First-principles data

* Ni₇Nb₆ (space group R-3m, #166), (10-11) surface, 8.2 Å film: HSE06 E_vac − EF 4.1 eV
* Al₃ZnNb₂ (space group P6₃/mmc, #194), Ni at the Zn position, 1 in 6: PET-OMat-S (machine-learned potential) ΔE_sub -1.4 eV
* Mo₃S₃Br (space group R-3, #148), neutral S vacancy, 28-atom cell: PBEsol density of states within about 0.4 eV of the Fermi energy 0.514 states/eV per atom
* Zn₂CdMgO₄ (space group I-42m, #121), neutral Mg vacancy, 32-atom cell: HSE06 calculated largest energy gap near the Fermi level 0.983 eV, calculated E_gap (HOMO-LUMO) 0.625 eV, total magnetization of the cell 2 μ_B, maximum atom-resolved spin moment 0.418 μ_B
* TiCsO₆I (space group P312, #149), (11-20) surface, 10.4 Å film: r2SCAN ionization potential (IP) 7.7 eV
* InSnS₂Br (space group P2₁/m, #11), 2D form, 2 layers: MS0 ionization potential (IP) 6.3 eV
* ZrMoZn4 (space group F-43m), neutral Zn vacancy, 24-atom cell, from the pure elements: HSE06 (remark: doubtful: it includes the strain energy of another functional's geometry) formation enthalpy 2.0 eV
* Ba₂Si (space group Pnma, #62), (001) surface, 5.0 Å film: r2SCAN ionization potential (IP) 1.7 eV
* Pb₄S₂SeTe (space group C2/m, #12), (100) surface, 7.0 Å film: LDA ionization potential (IP) 5.3 eV
* Mg₄CdO₅ (space group I-4, #82): r2SCAN median of the optical transition energies 8.950 eV
* Sc₂YS₃ (space group P-3m1, #164): MACE-MPA-0 (machine-learned potential) ΔHf -1.9 eV/atom
* Au2Zn2In (space group I4/mmm), Ge substituting for In, 1 in 5: PBEsol ΔE_sub 0.5 eV
* In₃Ir₂, (0001) slab, about 11 Å thick: PBEsol density of states within about 0.2 eV of the Fermi energy 0.557 states/eV per atom
* ZnNiPdBa (space group R3m, #160), (11-20) surface, 8.6 Å film: r²SCAN+rVV10 E_vac − EF 3.1 eV
* In₂CuAu₉ (space group P4/mmm, #123), Co at the Au position (site 4 of 4), 1 in 18: AM05 density of states within about 0.4 eV of the Fermi energy 0.433 states/eV per atom, spin polarisation in the vicinity of the Fermi level -25.99 %, maximum atom-resolved spin moment 1.506 μ_B
* Be2AlGaSi2N6 (space group P1): LDA ΔHf -1.4 eV/atom